Within DFT (r2SCAN), Ge1 La4 Si3 (Pmm2, no. 25) is found to have a formation energy of -0.83 eV per atom.